Computed values

[DFT (r2SCAN)] chalcopyrite MgSiP2 [I-42d], neutral Si-on-P antisite, 32-atom cell: theoretical energy separation between the highest filled and lowest empty states = 0.795 eV
[DFT-PBE] tetragonal TiS₂ [I4₁/amd], point defect Nb(Ti), sublattice concentration 1/8: theoretical energy separation between the highest filled and lowest empty states = 0.000 eV
[PBE0] trigonal ZrSn₂S₅Se [P3m1], point defect P(Se), sublattice concentration 1/4: theoretical energy separation between the highest filled and lowest empty states = 0.000 eV
[hybrid DFT (HSE06)] monoclinic WO₃ [P2₁/c], point defect V(W)⁰ (site 1 of 2), 32-atom simulation cell: theoretical energy separation between the highest filled and lowest empty states = 1.569 eV
[PBE0@PBE] SnO2 [I4/m], neutral O vacancy (site 2 of 2), 36-atom cell: theoretical energy separation between the highest filled and lowest empty states = 2.239 eV
[DFT (r2SCAN)] monoclinic Se [C2], point defect Bi(Se) (site 1 of 2), 16.7% Bi-doped, under +2% (112̄0) epitaxial strain: theoretical energy separation between the highest filled and lowest empty states = 0.000 eV
[PBE0] monoclinic Ta₃VO₁₀ [Pm], point defect N(O) (site 6 of 10), 10% N doping: theoretical energy separation between the highest filled and lowest empty states = 0.000 eV, net spin magnetic moment per cell = 1 μ_B, maximum local spin moment = 0.663 μ_B
[DFT-PBEsol] monoclinic Al₆Sb₅As [Pm], point defect V(Sb)⁰ (site 2 of 5), 24-atom simulation cell: theoretical energy separation between the highest filled and lowest empty states = 0.000 eV
[DFT-PBE] rhombohedral ordered Al₀.₂Sc₀.₈N [R3̄m], point defect Oᵢ⁰, 40-atom simulation cell: theoretical energy separation between the highest filled and lowest empty states = 0.119 eV
[DFT (LDA)] monoclinic ordered Hg₄.₅Zn₄.₅PS₈ [Cm], two solute atoms far from each other: theoretical energy separation between the highest filled and lowest empty states = 0.000 eV
[DFT-PBEsol] monoclinic ordered Ga₀.₂Al₀.₈As₀.₆Sb₀.₄ [Cm], point defect Sn(Al) (site 4 of 4), sublattice concentration 1/12: theoretical energy separation between the highest filled and lowest empty states = 0.000 eV
[DFT-PBE] tetragonal Sc₂AlN₃ [P4/nmm], point defect Sn(Al), sublattice concentration 1/8: theoretical energy separation between the highest filled and lowest empty states = 0.000 eV
[hybrid DFT (HSE06)] 2H-WSe₂ [P6₃/mmc], point defect Bi(W), sublattice concentration 1/8 (remark: doubtful: the step to a band edge, which was taken from another method's bands, may not hold here): theoretical energy separation between the highest filled and lowest empty states = 0.000 eV
[DFT (r2SCAN)] rhombohedral ZnSnN₂ [R3m], point defect V(Zn)⁰, 28-atom simulation cell: theoretical energy separation between the highest filled and lowest empty states = 0.000 eV
[DFT-PBEsol] In3Al2P2As3 [Cm], neutral Al-on-P antisite (site 2 of 2), 30-atom cell: theoretical energy separation between the highest filled and lowest empty states = 0.000 eV
[DFT-PBE] monoclinic ordered WSe₀.₂₅Te₁.₇₅ [Cm], point defect V(W)⁰ (site 2 of 4), 24-atom simulation cell: theoretical energy separation between the highest filled and lowest empty states = 0.000 eV